Simulation summary

Ag3Pd3RhO8 (space group P-1) by r²SCAN -> magnetization 0.052 T, electron spin polarisation at εF 7 %
MgCd3Te4 (space group P-43m) by GW (G0W0@r²SCAN) -> theoretical electronic band gap 2.32 eV
Sr2LaY (space group P4mm) by r²SCAN -> formation energy per atom 0.10 eV per atom
intermetallic Fe₆GaAl₅ (space group Cmmm) by r²SCAN (remark: metallic, and in good metals electrons carry most of the heat) -> ratio of bulk to shear moduli (K/G) 1.73, speed of sound (longitudinal) 6.52 km/s, transverse speed of sound 3.72 km/s, vm 4.14 km/s, Debye temperature (ΘD) 527 K, minimum phonon thermal conductivity 1.4 W/(m K)
intermetallic Sr₂CaMg₃Sn₄ (space group P4̄m2) by r²SCAN -> average QTAIM charge of Sr 1.40 e, average QTAIM charge of Ca 1.30 e, average QTAIM charge of Mg 1.40 e, average QTAIM charge of Sn -2.08 e
BaO₂ (barium oxide) (space group Cmce) by r²SCAN -> energy above hull (E_hull) 73 meV atom⁻¹, cohesive energy 4.59 eV per atom, crystal density 5.31 g/cm3; vs experiment: BaO2 (tetragonal, I4/mmm): density 5.43 g/cm³
Zr3Pd4Sb4 (space group Pm) by r²SCAN -> density of states at the Fermi level with spin-orbit coupling 0.19 per eV per atom
intermetallic Y₅MgIn₄ (space group P4/mmm) by r²SCAN -> unscreened Drude plasma frequency ħω_p 2.94 eV, minimum principal-axis bare plasma energy ħω_p,min 2.08 eV, energy of the lowest-lying plasmon 12.33 eV, plasmonic quality factor −ε1/ε2 at 633 nm 0.15, solar-weighted absorptance of an optically thick sample 40 %, VLT (10 nm film) 20 %
SrMgCo2Ge2 (space group P-3m1) by r²SCAN -> average QTAIM charge of Sr 1.38 e, average QTAIM charge of Mg 1.60 e, average QTAIM charge of Co -0.52 e, average QTAIM charge of Ge -0.96 e
Hf3Re2Tl (space group P4/mmm) by r²SCAN -> formation energy per atom -0.30 eV per atom
C₁₀H₉BrN₄OS (space group P1̄) by r²SCAN+rVV10 -> volume 10.9 Å3/atom
CrGdO₆Po (space group P3̄1c) by r²SCAN -> net magnetization 0.00 μB per atom
ordered Hf₀.₅Zr₀.₅Si (space group Pmn2₁) by r²SCAN -> bulk modulus 154 GPa
Br₃Fe₂O (space group C2/m) by r²SCAN+U+rVV10 -> electron effective mass mn* (density of states) 13 m0, conduction-band effective DOS at room temperature 1.2e+21 cm^-3, splitting between the lowest CB and the next like-spin CB 0.00 eV, mh 29 m0, density of states effective mass of holes 12 m0, hole effective density of states (Nv) at room temperature 9.9e+20 cm^-3
BFeNO (space group Pmc2₁) by r²SCAN -> ratio of bulk to shear moduli (K/G) 1.76, speed of sound (longitudinal) 9.16 km/s, transverse speed of sound 5.21 km/s, vm 5.80 km/s, Debye temperature (ΘD) 862 K, minimum phonon thermal conductivity 2.7 W/(m K)
margarite (Al₄CaH₂O₁₂Si₂) by r²SCAN -> principal EFG component Vzz at the Ca site -0.84 ×10²¹ V/m², EFG asymmetry (Ca) 0.72, Ca NQCC (absolute value) 0.829 MHz, max. NQR freq. (Ca) 0.168 MHz
GeO (space group P212121) by r²SCAN shifted to the HSE06 gap -> theoretical E_onset − Eg 0.03 eV, optical absorption edge at 10 μm⁻¹ (direct transitions only) 3.05 eV, 589 nm absorption coefficient due to k-conserving transitions 5.1 per μm, ideal solar cell efficiency η (thickness L = 0.5 μm, direct absorption) 28.5 %
RhAgSn4 (space group I4/mcm) by r²SCAN -> width of the energy range where the principal components of Re ε differ in sign 0.00 eV, mean imaginary part of the interband dielectric function from 800 to 2500 nm 46
Rb₂CeO₃ (rubidium cerium oxide) (space group C2/m) by HSE -> theoretical electronic band gap 4.02 eV
Rb3Sm(BO3)2 (space group P-3m1) by r²SCAN -> CBM effective mass 0.55 m0
Sr2EuCu2RuO8 (space group P4/mmm) by r²SCAN+U -> n(Ru 4d) per atom summed over filled states 5.6, normalized first moment of the occupied Ru 4d projected density of states about the VBM -4.82 eV, n(O 2p) per atom summed over filled states 5.1, normalized first moment of the occupied O 2p projected density of states about the VBM -3.00 eV
Tl₃Ba₂USe₆ (thallium barium uranium selenide) (space group C2/m) by r²SCAN+rVV10 -> energy above hull (E_hull) 0.0 meV atom⁻¹, cohesive energy 4.21 eV per atom, crystal density 6.75 g/cm3, energy of formation including the spin-orbit interaction -1.369 eV per atom
Ba₆Br₂ClN₃ (space group C2/m) by r²SCAN+rVV10 -> NN Ba–N separation 2.76 angstrom, NN Ba–Cl separation 3.36 angstrom, NN Ba–Br separation 3.38 angstrom
CoFeKO₈P₂ (space group P2₁/c) by r²SCAN+U -> NN P–O separation 1.53 angstrom, NN Fe–O separation 1.91 angstrom, NN Co–O separation 2.02 angstrom, NN K–O separation 2.77 angstrom